compound; case; theory; intrinsic atomic orbital charge on Mo [e]; intrinsic atomic orbital charge on the oxalate ligand [e]; mean intrinsic atomic orbital charge per water ligand [e]; intrinsic atomic orbital charge on the most positive H [e]; spin population on Mo
[Mo(C2O4)(H2O)4]+ (solvent: water); "octahedral, quartet, ligand bound by 2 carboxyl O; ligand, in any protonation state: oxalate"; ωB97M-V/SMD//B3LYP-D4 with no outer waters; 1.53; -1.35; 0.21; 0.449; 2.85